Simulation summary

With DD-PBE0 on HSE06 geometries, we obtain for Na on Hf's site in monoclinic HfO2 [P21/c] (charge -2, spin 1/2, about C1 symmetry, nucleus: Na with 7 O at 2.20 to 2.45 Å, part of the defect, 2.36 Å from the atom with the most spin) (remark: this charge is never the stable one) a sodium-23 electric quadrupole coupling constant eQV_zz/h of 3.69 MHz and a spin density integrated over the atom's Voronoi cell of 0.010 electrons.

With PBEsol on HSE06 geometries, we obtain for Na_{i} in alpha-quartz SiO2 [#154] (charge 0, spin 1/2, about C1 symmetry, nucleus: Na with 6 O at 2.18 to 2.42 Å, part of the defect, 2.71 Å from the atom with the most spin) (remark: this charge is never the stable one) a sodium-23 electric quadrupole coupling constant eQV_zz/h of -3.80 MHz and a spin density integrated over the atom's Voronoi cell of 0.005 electrons.

With DD-PBE0 on HSE06 geometries, we obtain for Na_{Ga} in wurtzite GaN (charge +1, spin 3/2, about C3v symmetry, nucleus: Na with 4 N at 2.22 to 2.23 Å, part of the defect, 2.23 Å from the atom with the most spin) a sodium-23 electric quadrupole coupling constant eQV_zz/h of -1.73 MHz and a spin density integrated over the atom's Voronoi cell of 0.067 electrons.